* rhombohedral Pd4 Zn1 (R-3m), (01-15) face: r2SCAN surface energy 1.39 J/m2
* Zn2GeS4 (I-4), (110) surface: r2SCAN surface energy 0.65 J/m2
* hexagonal B6 Ti1 V2 (P6/mmm), (11-21) face: r2SCAN surface energy 2.50 J/m2
* Ti8CN4 (P-4m2), (100) surface: PBEsol surface energy 1.91 J/m2
* orthorhombic Au4 La2 Pd3 (Fmmm), (101) face: r2SCAN surface energy 1.09 J/m2
* triclinic Ba7 O32 Ti1 W8 (P1), (1-11) face: r2SCAN surface energy 0.50 J/m2
* monoclinic Pd2 Sr1 Y1 (P21/m), (101) face: r2SCAN+rVV10 surface energy 0.97 J/m2
* Rb3NbTe2Se2 (Fmm2), (111) surface: r2SCAN+rVV10 (remark: may be polar) surface energy 0.28 J/m2
* HfZr4N (P63/mmc), (10-15) surface: r2SCAN surface energy 1.82 J/m2
* orthorhombic O1 Sc1 (Pmmn), (031) face: r2SCAN surface energy 0.98 J/m2
* trigonal Ni15 Si24 Zn1 (P3m1), (20-21) face, non-spin-polarized: r2SCAN surface energy 1.67 J/m2
* rhombohedral Ga1 Li4 Pd3 (R3m), (11-20) face: r2SCAN surface energy 0.97 J/m2
* orthorhombic Ge1 Hf1 Ni1 (Pnma), (112) face, non-spin-polarized: r2SCAN surface energy 2.04 J/m2
* Cu2Te3 (C2/m), (113) surface: optB86b-vdW surface energy 0.43 J/m2
* tetragonal Hg2 S4 Si1 (I-42m), (101) face: r2SCAN+rVV10 surface energy 0.27 J/m2
* monoclinic As23 Ir8 Se1 (Pm), (011) face: r2SCAN surface energy 1.27 J/m2
* monoclinic Al1 In15 Sb16 (Cm), (043) face: r2SCAN+rVV10 surface energy 0.51 J/m2
* monoclinic Ba3 Ga2 O6 (P21/c), (010) face: r2SCAN surface energy 0.57 J/m2
* tetragonal Ba1 Ge2 P2 (P42mc), (100) face: r2SCAN+rVV10 surface energy 0.83 J/m2
* tetragonal B1 Ge1 Ta4 (P4/nbm), (112) face: r2SCAN surface energy 2.74 J/m2
* MgCdZn2O4 (I-42m), (114) surface: r2SCAN surface energy 1.40 J/m2
* tetragonal Al1 Sc2 Si2 (P4/mbm), (221) face: r2SCAN surface energy 1.45 J/m2
* B20 PtAl, (201) face: LDA surface energy 1.95 J/m2
* orthorhombic Bi1 Ge1 La1 (Cmcm), (010) face: r2SCAN+rVV10 surface energy 0.92 J/m2